Relaxed structures from a DFT study of these cases:
- a Se vacancy with added F near the interface of h-BN on monolayer WSe2
- a Se vacancy near the interface of h-BN on monolayer WSe2

They can include metastable forms and reference structures, such as a clean host or a free molecule. Learned potentials proposed many of the starting structures, and made any amorphous part.

A periodic cell (B84FN84Se32W16, net moment 1 μB), relaxed in r2SCAN+rVV10:
217
Lattice="13.1978 0 0 0 11.4296 0 0 0 16.7688" pbc="T T T"
Se 1.761 0.296 1.543
Se 5.067 0.29 1.544
Se 8.366 0.291 1.546
Se 11.679 0.296 1.536
Se 6.717 3.145 1.545
Se 5.055 6.011 1.544
Se 8.378 6.006 1.542
Se 3.413 8.847 1.536
Se 6.719 8.862 1.549
Se 10.019 8.851 1.542
Se 0.116 3.146 1.564
Se 3.416 3.146 1.555
Se 10.018 3.147 1.555
Se 1.767 5.996 1.56
Se 11.669 5.998 1.555
Se 0.118 8.855 1.554
W 1.773 2.193 3.223
W 5.071 2.194 3.22
W 8.368 2.194 3.219
W 11.66 2.188 3.224
W 3.42 5.046 3.224
W 10.021 5.049 3.223
W 0.117 5.051 3.229
W 6.716 5.068 3.195
W 1.775 7.908 3.218
W 5.067 7.915 3.214
W 8.367 7.905 3.215
W 11.663 7.901 3.218
W 0.117 10.77 3.213
W 3.406 10.75 3.193
W 6.715 10.766 3.216
W 10.04 10.765 3.193
Se 1.773 0.281 4.88
Se 5.039 0.271 4.862
Se 8.394 0.271 4.861
Se 11.665 0.281 4.887
Se 0.116 3.139 4.892
Se 3.422 3.142 4.897
Se 10.011 3.144 4.896
Se 6.717 3.179 4.864
Se 1.773 6.004 4.892
Se 5.074 6.008 4.882
Se 8.361 6.003 4.882
Se 11.663 6.005 4.896
Se 0.117 8.86 4.88
Se 3.418 8.865 4.885
Se 6.719 8.864 4.888
Se 10.015 8.867 4.878
F 6.718 1.248 6.653
B 6.721 1.255 8.154
N 1.063 3.981 8.349
N 11.906 4.796 8.344
B 1.534 5.34 8.348
B 12.374 6.157 8.332
N 0.589 6.429 8.329
B 10.015 6.971 8.342
N 11.431 7.246 8.326
B 1.062 7.79 8.348
N 2.474 8.059 8.349
B 11.902 8.607 8.347
N 12.851 11.326 8.347
B 2.488 0.443 8.378
N 3.894 0.713 8.422
N 10.499 0.713 8.427
B 0.126 1.258 8.353
N 1.538 1.531 8.358
B 10.964 2.074 8.418
N 12.38 2.346 8.361
B 2.009 2.892 8.389
B 12.848 3.707 8.351
N 7.663 3.974 8.423
B 3.89 4.522 8.424
B 10.49 4.52 8.386
N 5.301 4.798 8.437
B 8.13 5.328 8.385
N 2.946 5.613 8.363
N 9.547 5.609 8.357
B 5.774 6.152 8.401
N 7.189 6.423 8.38
B 3.419 6.972 8.364
N 4.831 7.242 8.382
B 7.658 7.785 8.399
N 9.074 8.059 8.356
B 5.305 8.602 8.428
N 0.12 8.878 8.362
B 2.951 9.42 8.381
B 9.541 9.427 8.375
N 4.359 9.687 8.433
N 10.961 9.695 8.353
B 0.596 10.239 8.355
N 2.008 10.51 8.358
N 8.603 10.51 8.42
B 11.434 11.056 8.376
B 9.073 0.452 8.462
N 8.155 1.532 8.514
B 4.374 2.081 8.473
N 5.764 2.36 8.513
B 8.607 2.876 8.472
N 3.414 3.167 8.454
N 10.028 3.165 8.452
B 6.24 3.696 8.466
N 6.718 8.867 8.459
B 7.179 10.24 8.475
B 4.847 11.05 8.466
N 6.242 11.305 8.518
N 2.472 0.446 11.647
B 10.484 0.718 11.646
N 0.116 1.262 11.636
B 1.53 1.534 11.639
N 10.957 2.079 11.647
B 12.37 2.351 11.635
N 2.001 2.895 11.643
B 3.417 3.167 11.649
B 10.013 3.167 11.646
N 12.843 3.712 11.632
B 1.059 3.983 11.632
N 10.486 4.529 11.641
B 11.899 4.8 11.629
N 1.53 5.344 11.63
B 2.945 5.616 11.638
B 9.543 5.617 11.64
N 12.372 6.161 11.623
B 0.588 6.433 11.622
N 3.416 6.978 11.641
N 10.015 6.978 11.635
B 11.428 7.25 11.625
B 4.831 7.25 11.648
N 1.059 7.794 11.624
B 2.474 8.066 11.633
B 9.072 8.067 11.642
N 11.9 8.61 11.626
B 0.116 8.882 11.623
N 2.944 9.427 11.643
N 9.544 9.427 11.647
B 10.957 9.699 11.634
N 0.587 10.243 11.63
B 2.002 10.515 11.637
N 11.429 11.059 11.64
B 12.842 11.331 11.632
N 9.072 0.446 11.662
B 3.888 0.719 11.654
N 6.715 1.263 11.674
B 8.127 1.535 11.652
N 4.358 2.079 11.663
B 5.774 2.35 11.654
N 8.601 2.896 11.662
N 6.244 3.712 11.666
B 7.658 3.983 11.656
N 3.887 4.528 11.652
B 5.302 4.8 11.654
N 8.13 5.345 11.654
N 5.773 6.162 11.656
B 7.187 6.434 11.651
N 7.658 7.794 11.653
N 5.301 8.611 11.656
B 6.716 8.884 11.654
B 4.359 9.7 11.65
N 7.187 10.243 11.665
B 8.6 10.516 11.654
N 4.829 11.06 11.664
B 6.245 11.334 11.654
B 2.475 0.444 14.899
B 9.074 0.444 14.903
N 3.889 0.716 14.906
N 10.488 0.716 14.903
B 0.119 1.261 14.901
B 6.718 1.26 14.911
N 1.533 1.534 14.904
N 8.132 1.533 14.913
B 4.36 2.077 14.892
B 10.959 2.077 14.887
N 5.774 2.349 14.913
N 12.373 2.349 14.903
B 2.005 2.894 14.888
B 8.603 2.894 14.892
N 3.418 3.166 14.873
N 10.017 3.165 14.871
B 6.246 3.709 14.906
B 12.845 3.709 14.898
N 1.062 3.983 14.901
N 7.661 3.982 14.908
B 3.89 4.525 14.89
B 10.488 4.525 14.886
N 5.303 4.797 14.907
N 11.903 4.798 14.898
B 1.533 5.343 14.898
B 8.132 5.343 14.903
N 2.947 5.614 14.905
N 9.546 5.614 14.904
B 5.774 6.159 14.904
B 12.373 6.159 14.895
N 0.589 6.431 14.896
N 7.188 6.431 14.907
B 3.418 6.975 14.903
B 10.017 6.975 14.902
N 4.832 7.248 14.908
N 11.431 7.248 14.901
B 1.061 7.792 14.881
B 7.659 7.792 14.889
N 2.474 8.063 14.9
N 9.073 8.063 14.904
B 5.304 8.609 14.89
B 11.903 8.609 14.882
N 0.119 8.88 14.862
N 6.717 8.88 14.873
B 2.947 9.424 14.898
B 9.545 9.424 14.899
N 4.361 9.697 14.905
N 10.96 9.697 14.899
B 0.59 10.24 14.881
B 7.189 10.24 14.891
N 2.004 10.512 14.899
N 8.603 10.512 14.905
B 4.832 11.058 14.904
B 11.431 11.058 14.896
N 6.247 11.329 14.912
N 12.846 11.329 14.9

A periodic cell (B84FN84Se32W16, charge +1), relaxed in r2SCAN+rVV10:
217
Lattice="13.1978 0 0 0 11.4296 0 0 0 16.7688" pbc="T T T"
Se 1.819 0.339 1.548
Se 5.123 0.336 1.548
Se 11.738 0.342 1.537
Se 8.435 6.049 1.547
Se 5.113 6.055 1.548
Se 3.471 8.889 1.534
Se 10.076 8.898 1.55
Se 8.424 0.334 1.551
Se 0.171 3.189 1.57
Se 3.476 3.19 1.557
Se 6.777 3.188 1.551
Se 10.076 3.193 1.56
Se 1.825 6.041 1.567
Se 11.728 6.042 1.557
Se 0.175 8.899 1.559
Se 6.78 8.907 1.553
W 1.833 2.241 3.228
W 5.13 2.24 3.226
W 8.428 2.236 3.225
W 11.711 2.228 3.231
W 0.173 5.094 3.235
W 3.479 5.086 3.23
W 6.771 5.115 3.2
W 10.083 5.095 3.23
W 8.422 7.944 3.222
W 11.718 7.943 3.224
W 1.836 7.957 3.224
W 5.126 7.962 3.218
W 0.174 10.814 3.218
W 3.462 10.786 3.195
W 6.769 10.812 3.222
W 10.106 10.816 3.199
Se 1.833 0.325 4.882
Se 5.094 0.315 4.866
Se 8.449 0.314 4.867
Se 11.725 0.326 4.899
Se 0.173 3.181 4.897
Se 3.479 3.187 4.906
Se 6.777 3.221 4.87
Se 10.07 3.19 4.905
Se 1.831 6.049 4.896
Se 8.417 6.045 4.89
Se 11.723 6.05 4.905
Se 5.131 6.054 4.888
Se 0.175 8.904 4.885
Se 3.477 8.908 4.893
Se 6.777 8.908 4.895
Se 10.072 8.913 4.883
F 6.757 1.277 6.656
B 6.749 1.264 8.158
B 12.399 6.162 8.341
N 0.615 6.435 8.335
N 11.456 7.251 8.335
B 2.511 0.448 8.387
N 3.919 0.72 8.429
N 10.523 0.718 8.435
B 0.149 1.264 8.362
N 1.562 1.537 8.366
B 10.989 2.08 8.429
N 12.404 2.352 8.369
B 2.032 2.899 8.4
B 12.873 3.713 8.361
N 1.088 3.987 8.358
N 7.687 3.98 8.44
B 3.915 4.53 8.434
B 10.516 4.527 8.398
N 5.326 4.805 8.447
N 11.93 4.802 8.351
B 1.558 5.347 8.357
B 8.156 5.336 8.399
N 2.971 5.619 8.371
N 9.572 5.615 8.368
B 5.799 6.159 8.412
N 7.214 6.429 8.389
B 3.444 6.978 8.373
B 10.041 6.976 8.352
N 4.856 7.249 8.391
B 1.086 7.795 8.354
B 7.683 7.791 8.405
N 2.499 8.066 8.355
N 9.099 8.065 8.36
B 5.329 8.609 8.434
B 11.927 8.613 8.355
N 0.144 8.884 8.366
B 2.975 9.426 8.387
B 9.567 9.432 8.382
N 4.384 9.693 8.436
N 10.986 9.7 8.361
B 0.62 10.244 8.362
N 2.033 10.516 8.363
N 8.629 10.515 8.425
B 11.46 11.061 8.385
N 12.876 11.332 8.354
B 9.1 0.456 8.473
N 8.18 1.538 8.525
B 4.396 2.087 8.481
N 5.789 2.366 8.515
B 8.634 2.884 8.489
N 3.439 3.173 8.462
N 10.052 3.17 8.464
B 6.265 3.706 8.478
N 6.743 8.874 8.46
B 7.206 10.244 8.473
B 4.869 11.055 8.467
N 6.267 11.312 8.504
N 0.086 1.25 11.646
B 12.341 2.339 11.648
N 12.813 3.7 11.644
B 1.03 3.971 11.644
B 11.87 4.788 11.643
N 1.501 5.332 11.642
N 12.342 6.149 11.635
B 0.558 6.421 11.635
N 9.986 6.966 11.647
B 11.399 7.238 11.637
N 1.03 7.782 11.634
B 2.444 8.054 11.643
N 11.871 8.598 11.636
B 0.087 8.87 11.635
B 10.928 9.687 11.646
N 0.558 10.231 11.639
B 1.972 10.503 11.647
B 12.813 11.319 11.644
N 2.443 0.434 11.656
N 9.043 0.434 11.67
B 3.858 0.706 11.664
B 10.455 0.706 11.658
N 6.685 1.251 11.677
B 1.501 1.522 11.65
B 8.098 1.522 11.662
N 4.328 2.067 11.672
N 10.928 2.067 11.658
B 5.744 2.338 11.665
N 1.972 2.883 11.653
N 8.571 2.884 11.673
B 3.387 3.155 11.661
B 9.984 3.155 11.66
N 6.214 3.7 11.676
B 7.628 3.972 11.669
N 3.858 4.516 11.663
N 10.456 4.517 11.654
B 5.272 4.788 11.667
N 8.1 5.333 11.666
B 2.916 5.605 11.65
B 9.514 5.605 11.654
N 5.743 6.149 11.667
B 7.158 6.422 11.664
N 3.386 6.965 11.651
B 4.801 7.238 11.659
N 7.629 7.782 11.663
B 9.043 8.054 11.654
N 5.272 8.598 11.665
B 6.686 8.872 11.665
N 2.915 9.415 11.651
N 9.514 9.414 11.657
B 4.33 9.688 11.66
N 7.158 10.231 11.672
B 8.571 10.504 11.664
N 4.8 11.047 11.67
N 11.399 11.047 11.65
B 6.215 11.321 11.663
B 2.446 0.428 14.911
B 9.044 0.428 14.915
N 3.859 0.7 14.919
N 10.458 0.7 14.918
B 0.089 1.244 14.913
B 6.688 1.244 14.923
N 1.503 1.517 14.915
N 8.102 1.517 14.925
B 4.331 2.061 14.905
B 10.93 2.061 14.902
N 5.745 2.332 14.929
N 12.344 2.333 14.921
B 1.975 2.878 14.898
B 8.574 2.877 14.903
N 3.389 3.149 14.886
N 9.988 3.149 14.886
B 6.217 3.693 14.919
B 12.816 3.693 14.912
N 1.033 3.966 14.913
N 7.631 3.966 14.92
B 3.86 4.509 14.902
B 10.459 4.509 14.899
N 5.274 4.781 14.922
N 11.873 4.781 14.915
B 1.503 5.327 14.91
B 8.102 5.326 14.915
N 2.918 5.598 14.918
N 9.517 5.598 14.918
B 5.745 6.143 14.917
B 12.344 6.143 14.908
N 0.56 6.415 14.912
N 7.159 6.415 14.924
B 3.389 6.959 14.915
B 9.988 6.959 14.916
N 4.803 7.232 14.919
N 11.402 7.232 14.914
B 1.031 7.776 14.895
B 7.63 7.776 14.905
N 2.445 8.047 14.916
N 9.044 8.047 14.922
B 5.275 8.592 14.899
B 11.873 8.592 14.893
N 0.089 8.864 14.875
N 6.688 8.864 14.886
B 2.918 9.408 14.909
B 9.516 9.408 14.912
N 4.332 9.681 14.914
N 10.931 9.681 14.911
B 0.561 10.224 14.893
B 7.16 10.224 14.902
N 1.975 10.496 14.912
N 8.574 10.496 14.919
B 4.803 11.041 14.913
B 11.402 11.041 14.908
N 6.218 11.313 14.922
N 12.816 11.313 14.912

A periodic cell (B84FN84Se32W16, charge +1), relaxed in r2SCAN+rVV10:
217
Lattice="13.1978 0 0 0 11.4296 0 0 0 16.7688" pbc="T T T"
Se 2.482 0.96 1.547
Se 5.782 0.956 1.546
Se 9.099 0.965 1.532
Se 12.377 0.962 1.547
Se 4.135 3.812 1.547
Se 2.47 6.679 1.544
Se 5.794 6.671 1.544
Se 0.829 9.514 1.534
Se 7.435 9.521 1.545
Se 0.833 3.813 1.556
Se 7.434 3.816 1.556
Se 10.729 3.813 1.567
Se 9.086 6.665 1.553
Se 12.382 6.665 1.565
Se 4.137 9.53 1.551
Se 10.731 9.521 1.556
W 4.128 0.006 3.219
W 7.467 0.01 3.193
W 10.73 0.006 3.216
W 2.49 2.865 3.224
W 5.786 2.858 3.221
W 9.07 2.851 3.226
W 12.389 2.864 3.226
W 0.839 5.708 3.228
W 4.128 5.739 3.197
W 7.443 5.718 3.226
W 10.729 5.718 3.232
W 2.485 8.585 3.216
W 5.781 8.567 3.218
W 9.077 8.566 3.22
W 12.392 8.581 3.222
W 0.823 11.41 3.196
Se 2.456 0.941 4.866
Se 5.81 0.935 4.861
Se 9.084 0.949 4.895
Se 12.388 0.948 4.881
Se 0.838 3.81 4.904
Se 4.137 3.845 4.867
Se 7.428 3.812 4.901
Se 10.728 3.805 4.894
Se 2.489 6.678 4.887
Se 5.776 6.667 4.886
Se 9.081 6.673 4.902
Se 12.388 6.672 4.893
Se 0.836 9.531 4.892
Se 4.137 9.531 4.892
Se 7.431 9.536 4.877
Se 10.73 9.527 4.883
F 4.156 1.908 6.652
B 4.185 1.901 8.155
N 10.318 0.54 8.347
N 9.372 5.439 8.346
B 9.841 6.8 8.338
N 11.254 7.072 8.335
B 7.483 7.614 8.346
N 8.898 7.889 8.33
B 9.37 9.25 8.35
B 8.902 0.269 8.377
B 13.151 1.086 8.388
N 1.361 1.357 8.435
N 7.965 1.356 8.423
B 10.789 1.901 8.358
N 12.203 2.174 8.365
B 8.431 2.718 8.419
N 9.847 2.99 8.365
B 12.672 3.537 8.399
B 10.315 4.351 8.357
N 5.129 4.618 8.43
N 11.728 4.624 8.355
B 1.357 5.167 8.434
B 7.957 5.164 8.389
N 2.768 5.443 8.447
B 5.598 5.974 8.392
B 12.198 5.984 8.355
N 0.413 6.256 8.369
N 7.014 6.253 8.359
B 3.241 6.797 8.412
N 4.656 7.066 8.387
B 0.886 7.616 8.374
N 2.298 7.887 8.391
B 5.125 8.428 8.404
B 11.726 8.433 8.354
N 6.541 8.703 8.357
N 13.139 8.703 8.357
B 2.772 9.246 8.436
N 10.785 9.521 8.363
B 0.417 10.063 8.389
B 7.01 10.069 8.375
N 1.826 10.331 8.439
N 8.428 10.338 8.352
B 11.26 10.881 8.359
N 6.07 11.152 8.417
N 12.673 11.153 8.363
B 2.311 0.263 8.473
N 3.709 0.519 8.51
B 6.541 1.094 8.457
N 5.621 2.175 8.5
B 1.837 2.725 8.487
N 3.23 3.004 8.522
B 6.075 3.52 8.472
N 0.881 3.81 8.464
N 7.494 3.808 8.451
B 3.707 4.344 8.477
N 4.185 9.511 8.46
B 4.649 10.881 8.473
N 8.859 0.257 11.644
B 10.273 0.529 11.64
N 10.744 1.89 11.643
B 12.158 2.162 11.649
B 9.801 2.978 11.643
N 10.273 4.339 11.639
B 11.687 4.611 11.642
N 7.916 5.156 11.647
B 9.33 5.428 11.637
N 12.159 5.972 11.64
B 0.375 6.244 11.649
B 6.973 6.244 11.648
N 9.802 6.788 11.631
B 11.216 7.06 11.632
N 7.445 7.605 11.642
B 8.859 7.877 11.633
N 11.687 8.421 11.632
B 6.502 8.694 11.649
B 13.102 8.693 11.643
N 9.331 9.237 11.632
B 10.745 9.509 11.632
B 8.387 10.326 11.64
N 11.216 10.87 11.637
B 12.63 11.143 11.646
N 2.26 0.257 11.67
B 3.675 0.531 11.661
N 6.502 1.073 11.662
N 13.101 1.073 11.656
B 1.318 1.346 11.664
B 7.915 1.345 11.651
N 4.145 1.89 11.673
B 5.558 2.162 11.656
N 1.788 2.706 11.672
N 8.387 2.706 11.65
B 3.204 2.978 11.663
N 6.031 3.523 11.665
N 12.629 3.523 11.653
B 0.847 3.794 11.661
B 7.444 3.795 11.652
N 3.674 4.34 11.673
B 5.088 4.611 11.664
N 1.317 5.156 11.662
B 2.732 5.427 11.665
N 5.56 5.972 11.661
N 3.203 6.789 11.665
B 4.617 7.061 11.661
N 0.846 7.605 11.65
B 2.261 7.878 11.659
N 5.089 8.421 11.66
N 2.732 9.238 11.664
B 4.146 9.511 11.663
N 0.374 10.054 11.652
N 6.974 10.054 11.651
B 1.789 10.327 11.66
N 4.617 10.87 11.669
B 6.03 11.143 11.659
B 2.269 0.252 14.913
B 8.868 0.252 14.904
N 3.684 0.524 14.923
N 10.283 0.524 14.911
B 6.511 1.068 14.91
B 13.11 1.068 14.908
N 1.326 1.341 14.916
N 7.925 1.341 14.911
B 4.155 1.885 14.92
B 10.754 1.885 14.911
N 5.569 2.158 14.921
N 12.167 2.158 14.914
B 1.797 2.701 14.901
B 8.396 2.701 14.895
N 3.211 2.973 14.924
N 9.81 2.973 14.914
B 6.04 3.518 14.9
B 12.64 3.518 14.898
N 0.855 3.79 14.885
N 7.454 3.79 14.881
B 3.683 4.333 14.916
B 10.282 4.334 14.908
N 5.098 4.607 14.918
N 11.697 4.607 14.913
B 1.327 5.149 14.902
B 7.926 5.149 14.896
N 2.741 5.422 14.92
N 9.34 5.422 14.911
B 5.569 5.967 14.913
B 12.168 5.967 14.909
N 0.384 6.239 14.919
N 6.983 6.239 14.917
B 3.211 6.783 14.914
B 9.81 6.783 14.904
N 4.625 7.055 14.918
N 11.224 7.056 14.908
B 0.855 7.6 14.914
B 7.454 7.6 14.911
N 2.269 7.873 14.918
N 8.868 7.872 14.91
B 5.097 8.416 14.899
B 11.695 8.416 14.891
N 6.511 8.688 14.915
N 13.11 8.688 14.912
B 2.741 9.233 14.899
B 9.34 9.233 14.89
N 4.154 9.504 14.883
N 10.754 9.505 14.872
B 0.384 10.049 14.907
B 6.983 10.049 14.907
N 1.798 10.321 14.915
N 8.397 10.321 14.908
B 4.626 10.865 14.9
B 11.225 10.864 14.892
N 6.04 11.136 14.915
N 12.639 11.137 14.911

A periodic cell (B84FN84Se32W16, charge -1), relaxed in r2SCAN+rVV10:
217
Lattice="13.1978 0 0 0 11.4296 0 0 0 16.7688" pbc="T T T"
Se 2.3 1.892 1.544
Se 0.64 4.754 1.545
Se 3.963 4.752 1.544
Se 5.604 7.595 1.54
Se 12.196 7.595 1.543
Se 0.653 10.464 1.543
Se 3.952 10.466 1.541
Se 7.262 10.472 1.542
Se 10.542 10.473 1.543
Se 5.602 1.892 1.556
Se 8.9 1.895 1.56
Se 12.198 1.892 1.557
Se 7.254 4.744 1.557
Se 10.548 4.743 1.559
Se 2.301 7.607 1.55
Se 8.901 7.603 1.553
W 0.654 0.937 3.216
W 3.95 0.939 3.214
W 7.251 0.939 3.22
W 10.551 0.94 3.222
W 2.302 3.81 3.194
W 5.602 3.796 3.22
W 8.902 3.796 3.227
W 12.201 3.796 3.222
W 0.651 6.655 3.214
W 3.954 6.654 3.211
W 7.25 6.652 3.216
W 10.552 6.651 3.217
W 2.304 9.514 3.212
W 5.614 9.506 3.191
W 8.902 9.513 3.212
W 12.19 9.505 3.194
Se 2.3 1.926 4.858
Se 5.594 1.888 4.888
Se 8.899 1.887 4.891
Se 12.206 1.887 4.89
Se 10.555 4.75 4.89
Se 0.658 4.751 4.88
Se 3.946 4.75 4.877
Se 7.247 4.751 4.888
Se 2.303 7.612 4.881
Se 5.599 7.611 4.875
Se 8.9 7.608 4.879
Se 12.2 7.611 4.878
Se 0.626 10.445 4.858
Se 3.982 10.447 4.855
Se 7.248 10.457 4.877
Se 10.553 10.459 4.878
F 2.314 11.419 6.686
B 2.324 11.421 8.167
B 7.979 4.893 8.338
N 9.393 5.166 8.338
N 7.037 5.982 8.337
N 10.342 0.267 8.37
B 6.57 0.81 8.426
N 7.987 1.083 8.371
B 10.813 1.629 8.398
B 8.454 2.443 8.357
N 3.268 2.711 8.44
N 9.867 2.717 8.358
B 6.096 3.256 8.392
B 12.694 3.259 8.435
N 7.512 3.532 8.352
B 3.735 4.064 8.395
B 10.338 4.077 8.354
N 5.153 4.346 8.367
N 11.75 4.349 8.374
B 1.38 4.888 8.412
N 2.795 5.159 8.395
B 5.62 5.708 8.35
B 12.223 5.708 8.372
N 0.437 5.979 8.394
B 3.264 6.521 8.41
B 9.865 6.526 8.354
N 4.68 6.796 8.37
N 11.278 6.796 8.36
B 0.911 7.339 8.439
B 7.508 7.344 8.355
N 8.924 7.615 8.372
B 5.146 8.164 8.385
B 11.755 8.157 8.39
N 6.567 8.431 8.366
N 13.163 8.423 8.448
B 9.4 8.975 8.363
N 4.21 9.246 8.437
N 10.812 9.246 8.371
B 7.04 9.793 8.384
N 8.458 10.063 8.357
B 11.293 10.609 8.389
N 6.105 10.879 8.44
N 12.698 10.879 8.441
B 8.93 11.424 8.36
N 3.761 0.268 8.535
B 13.179 0.817 8.493
N 1.37 1.097 8.546
B 4.213 1.611 8.486
N 5.634 1.901 8.463
N 12.218 1.903 8.47
B 1.845 2.43 8.485
N 0.907 3.535 8.453
N 2.324 7.603 8.474
B 2.784 8.977 8.492
B 0.455 9.787 8.484
N 1.848 10.041 8.546
B 4.678 10.618 8.476
B 10.34 0.269 11.642
N 6.569 0.813 11.65
B 7.982 1.085 11.637
N 10.811 1.63 11.647
B 5.624 1.902 11.649
N 8.454 2.446 11.634
B 9.869 2.718 11.634
N 6.098 3.263 11.644
B 7.511 3.534 11.631
N 10.34 4.079 11.633
B 5.155 4.351 11.643
B 11.755 4.351 11.641
N 7.983 4.895 11.625
B 9.398 5.167 11.624
N 5.627 5.712 11.638
N 12.226 5.712 11.644
B 7.04 5.984 11.627
N 9.869 6.528 11.627
B 4.684 6.801 11.645
B 11.283 6.801 11.636
N 7.512 7.344 11.628
B 8.926 7.617 11.625
N 11.754 8.161 11.647
B 6.568 8.433 11.637
N 9.397 8.977 11.633
B 10.811 9.25 11.64
N 7.04 9.794 11.643
B 8.454 10.066 11.635
B 6.096 10.882 11.649
N 8.925 11.426 11.639
B 3.738 0.269 11.656
N 13.167 0.813 11.67
B 1.386 1.084 11.659
N 4.212 1.631 11.667
B 12.227 1.901 11.653
N 1.856 2.447 11.672
B 3.269 2.718 11.66
N 12.697 3.263 11.657
B 0.914 3.534 11.658
N 3.741 4.08 11.658
N 1.385 4.896 11.66
B 2.799 5.168 11.655
B 0.443 5.985 11.652
N 3.27 6.529 11.657
N 0.913 7.345 11.661
B 2.328 7.619 11.658
N 5.155 8.161 11.65
B 13.169 8.435 11.655
N 2.799 8.978 11.67
B 4.211 9.251 11.657
N 0.441 9.794 11.67
B 1.857 10.069 11.658
N 4.684 10.61 11.666
N 11.282 10.61 11.652
B 12.698 10.883 11.659
N 2.327 11.427 11.681
N 3.746 0.267 14.908
N 10.345 0.267 14.899
B 6.573 0.811 14.885
B 13.173 0.811 14.891
N 1.389 1.082 14.909
N 7.988 1.082 14.898
B 4.218 1.627 14.891
B 10.817 1.628 14.887
N 5.632 1.899 14.867
N 12.231 1.899 14.869
B 1.861 2.443 14.906
B 8.46 2.443 14.897
N 3.275 2.716 14.905
N 9.874 2.716 14.897
B 6.103 3.259 14.885
B 12.702 3.259 14.89
N 0.918 3.531 14.905
N 7.517 3.531 14.894
B 3.746 4.076 14.903
B 10.345 4.077 14.898
N 5.161 4.348 14.901
N 11.76 4.348 14.902
B 1.389 4.892 14.904
B 7.988 4.893 14.894
N 2.803 5.165 14.901
N 9.402 5.165 14.892
B 5.631 5.709 14.9
B 12.23 5.709 14.903
N 0.446 5.982 14.904
N 7.045 5.982 14.895
B 3.274 6.526 14.887
B 9.873 6.526 14.88
N 4.688 6.797 14.899
N 11.287 6.797 14.896
B 0.919 7.343 14.89
B 7.517 7.343 14.88
N 2.332 7.614 14.868
N 8.931 7.614 14.857
B 5.16 8.158 14.898
B 11.759 8.158 14.898
N 6.575 8.431 14.895
N 13.174 8.431 14.903
B 2.804 8.974 14.891
B 9.403 8.974 14.881
N 4.218 9.246 14.901
N 10.817 9.246 14.896
B 0.447 9.791 14.905
B 7.046 9.792 14.896
N 1.862 10.063 14.91
N 8.46 10.063 14.896
B 4.688 10.607 14.902
B 11.288 10.607 14.899
N 6.102 10.88 14.898
N 12.701 10.88 14.902
B 2.332 11.424 14.91
B 8.931 11.424 14.9
